compound; case; theory; remark; XPS chemical shift ΔEb of the O 1s level relative to its mean in the defect-free film [eV]
a-InGaZnO4 (low density, 4.75 g/cc); O atom (neighbours Ga at 1.84 Å (which has 4 O), In at 2.12 Å (5 O), In at 2.12 Å (5 O)), defect-free, melt-quenched sample 5; HSE06 ΔSCF on r2SCAN geometries; "not checked against measurements; a learned potential made the glass"; -0.03